formula  symmetry  functional  remark  energy of mixing ΔE_mix (reference states: AlTaO4 and AlNbO4, both in space group Cmc21) [meV per atom]
NbTaAl2O8  Cm  PBE  doubtful: it includes the strain energy of another functional's geometry  1.380